First-principles data

DFT-HSE06 gives an O vacancy in a stack of amorphous HfO2 between TiN(001) electrodes with 5.2 more O per nm² (7.8 Å from the electrode's outer plane at interface 1, in the amorphous HfO2, at a site bonded to 4 Hf, 8.6×10¹³ per cm²) (remark: one site in one model; the defect moves or rebonds away from this site; includes another atom's leaving its site) a charge state at the electrode Fermi level of 2 e, an electron transfer to the electrode from the defect (QTAIM/Bader), number of electrons of 0.64 and a shortest Hf···Hf distance across the vacancy site of 3.40 angstrom.
DFT-r2SCAN predicts that an O vacancy in a stack of monoclinic HfO2(010) between Mo(110) electrodes (7.1 Å from the electrode's outer plane at interface 2, in the monoclinic HfO2, at a site bonded to 3 Hf, 9.4×10¹³ per cm²) (remark: one site in one model) has a charge state at the electrode Fermi level of 0.00 e, an electron transfer to the electrode from the defect (QTAIM/Bader), number of electrons of 0.01 and a shortest Hf···Hf distance across the vacancy site of 3.30 angstrom.
DFT-r2SCAN gives an O vacancy in a stack of orthorhombic Hf₀.₅Zr₀.₅O₂ sandwiched between TiN(111) electrodes with an O excess of 5.6 nm⁻² (6.2 Å from the electrode's outer plane at interface 2, in the orthorhombic Hf0.5Zr0.5O2, at a site bonded to 2 Hf + 1 Zr, 6.3×10¹³ per cm²) (remark: one site in one model; the oxide holds a little charge at the Fermi level) a charge state at the electrode Fermi level of 0.00 e.
DFT-HSE06 predicts that Cl on O's site in a stack of amorphous Al2O3 between Mo(110) electrodes (9.0 Å from the electrode's outer plane at interface 2, in the amorphous Al2O3, at a site bonded to 3 Al, 8.9×10¹³ per cm²) (remark: one site in one model; the defect moves or rebonds away from this site) has a charge state at the electrode Fermi level of 1 e, an electron transfer to the electrode from the defect (QTAIM/Bader), number of electrons of 0.29, a nearest-neighbour distance of the Cl atom (Cl–Al) of 2.23 angstrom and a Q_Bader(Cl) of -0.83 e.
LAK predicts that single missing O atom in a stack of amorphous ZrO₂ between two TiN(001) electrodes with 5.2 further O atoms per nm² (7.3 Å from the electrode's outer plane at interface 2, in the amorphous ZrO2, at a site bonded to 3 Zr, 8.6×10¹³ per cm²) (remark: one site in one model; the defect moves or rebonds away from this site; includes another atom's leaving its site; only metastable here) has a charge state at the electrode Fermi level of 2 e and an electron transfer to the electrode from the defect (QTAIM/Bader), number of electrons of 0.70.
DFT-r2SCAN predicts that O vacancy (V_O) in an MIM stack of amorphous HfO₂ with W(110) electrodes (9.6 Å from the electrode's outer plane at interface 1, in the amorphous HfO2, at a site bonded to 2 Hf, 8.8×10¹³ per cm²) (remark: one site in one model; only metastable here; another charge is nearly as low) has a charge state at the electrode Fermi level of 0.00 e, an electron transfer to the electrode from the defect (QTAIM/Bader), number of electrons of 0.01 and a shortest Hf···Hf distance across the vacancy site of 3.26 angstrom.
DFT-HSE06 gives interstitial O atom in a TiN(001)/amorphous Al₂O₃/TiN(001) structure with 5.2 O/nm² added (9.0 Å from the electrode's outer plane at interface 2, in the amorphous Al2O3, 8.6×10¹³ per cm²) (remark: one site in one model) a charge state at the electrode Fermi level of -2 e, an electron transfer to the electrode from the defect (QTAIM/Bader), number of electrons of -0.64, a nearest-neighbour distance of the O atom (O–Al) of 1.73 angstrom and a Q_Bader(O) of -1.70 e.
DFT-HSE06 gives an O vacancy in a stack of amorphous SiO2 between Mo(110) electrodes with 1.8 more O per nm² (8.1 Å from the electrode's outer plane at interface 1, in the amorphous SiO2, at a site bonded to 2 Si, 8.9×10¹³ per cm²) (remark: one site in one model) a charge state at the electrode Fermi level of 0.00 e, an electron transfer to the electrode from the defect (QTAIM/Bader), number of electrons of 0.01 and a shortest Si···Si distance across the vacancy site of 2.44 angstrom.
DFT-r2SCAN gives interstitially incorporated oxygen in a W(001)/Hf₀.₅Zr₀.₅O₂ (orthorhombic)/W(001) trilayer (6.6 Å from the electrode's outer plane at interface 1, in the orthorhombic Hf0.5Zr0.5O2, 7.5×10¹³ per cm²) (remark: one site in one model; the defect moves or rebonds away from this site; the charge is unsure) a charge state at the electrode Fermi level of -2 e.
DFT-r2SCAN predicts that single missing O atom in a stack of amorphous Ta₂O₅ between two TiN(001) electrodes with 5.2 further O atoms per nm² (8.6 Å from the electrode's outer plane at interface 1, in the amorphous Ta2O5, at a site bonded to 3 Ta, 8.6×10¹³ per cm²) (remark: one site in one model) has a charge state at the electrode Fermi level of 2 e, an electron transfer to the electrode from the defect (QTAIM/Bader), number of electrons of 0.64 and a shortest Ta···Ta distance across the vacancy site of 3.72 angstrom.